Computed values

| crystal | system | method | remark | distance from the emptied site to the nearest Si (after relaxation) [Å] | distance from the emptied site to the nearest Sc (after relaxation) [Å] | distance from the emptied site to the nearest N (after relaxation) [Å] | distance from the emptied site to the nearest Al (after relaxation) [Å] | distance from the moved N to the nearest Si (after relaxation) [Å] | distance from the moved N to the nearest Ni (after relaxation) [Å] |
|---|---|---|---|---|---|---|---|---|---|
| a shorted capacitor of wurtzite Al0.67Sc0.33N (0001) between Si-ended NiSi2(111) electrodes | 8 cation planes thick, ordered alloy with zigzag chains of the rarer cation, fluorite-type NiSi2 strained to fit the film, abrupt single-domain model, polarized from bottom to top, with one N moved from the film's outermost layer into the electrode at the bottom interface, one per 83 Å², neutral cell | r2SCAN+rVV10 | not checked against measurements; an electrode reconstructed; the defect is spread over several sites | 2.27 | 1.94 | 2.77 | 1.58 | 1.79 | 1.97 |